* MoN (molybdenum mononitride) (P6_3/mmc), at a temperature of 600 K: r²SCAN frequency below which heat is carried (50%) 153 cm-1, frequency below which heat is carried (90%) 252 cm-1